Calculated properties

When the aqueous conversion of [Ge(HO2)(OH)5]²⁻ (octahedral, singlet, ligand bound by 1 O, protonated at O) to [Ge(O2)(OH)4]²⁻ (trigonal bipyramidal, singlet, ligand bound by 1 O) (balanced by liquid water; ligand, in any protonation state: peroxide) is calculated with LC-ωPBE-D3(BJ)/SMD//B3LYP-D4 with no outer waters (remark: not checked against measurements), the ΔG⦵ at 25 °C is 16.4 kJ mol⁻¹.
We ran ωB97M-V/SMD//B3LYP-D4 with no outer waters on the aqueous conversion of [Zr(C2H5O2)(OH)3(H2O)] (distorted octahedral, singlet, ligand bound by 1 alcohol O and 1 alcohol OH, protonated at coordinated alcohol O) to [Zr(C2H6O2)(OH)4(H2O)] (octahedral, singlet, ligand bound by 1 alcohol OH, protonated at alcohol O and coordinated alcohol O) (balanced by liquid water; ligand, in any protonation state: ethylene glycol) (remark: not checked against measurements) and found that its ΔG⦵ at 25 °C is 15.8 kJ mol⁻¹.
When the aqueous conversion of [Zn(C3H2O4)(OH)(H2O)4]⁻ (octahedral, singlet, ligand bound by 1 carboxyl O) to [Zn(C3H2O4)(OH)(H2O)]⁻ (tetrahedral, singlet, ligand bound by 2 carboxyl O) (balanced by liquid water; ligand, in any protonation state: malonate) is calculated with ωB97M-V/SMD//B3LYP-D4 with 12 explicit outer waters and a learned potential's vibrations (remark: not checked against measurements; unsure by about 10 kJ/mol), the ΔG⦵ at 25 °C is 3.0 kJ mol⁻¹.
We ran r2SCAN-D4/SMD//B3LYP-D4 with no outer waters on the aqueous conversion of [Al(C5H8NO4)(OH)(H2O)4]⁺ (octahedral, singlet, ligand bound by 1 carboxyl O, protonated at amine N) to [Al(C5H8NO4)(OH)(H2O)3]⁺ (octahedral, singlet, ligand bound by 2 carboxyl O, protonated at amine N) (balanced by liquid water; ligand, in any protonation state: L-glutamate) (remark: not checked against measurements) and found that its ΔG⦵ at 25 °C is 8.6 kJ mol⁻¹.